First-principles data

PBEsol gives the (100) surface of Ca2MgAsSb [Cmc21] (8.8 Å film) a valence band maximum below the vacuum level of 3.8 eV.
rVV10 predicts that a free-standing 2D crystal of titanium dibromide (TiBr₂) [C2/m, monoclinic] (layer count 2) has a valence band maximum below the vacuum level of 4.5 eV.
HISS+SOC predicts that the (10-10) surface of Cs2PbF6 [P-3m1] (11.1 Å film) has a valence band maximum below the vacuum level of 9.5 eV.
LDA gives the (010) surface plane of La₃ScO₆ [Amm2, orthorhombic] (t_film = 18.7 Å) a valence band maximum below the vacuum level of 4.9 eV.